DFT results

## Al₄N₂AsSb (P4̄m2), on the lattice of Ga4N2AsSb
GGA-PBEsol results
589 nm extinction coefficient: 0.880
n at 193 nm: 1.721
193 nm extinction coefficient: 2.141